{"compound": "Y3Mg3Au2Zn", "space_group": "P-62m", "method": "r²SCAN", "average volume per atom [Å3/atom]": 23}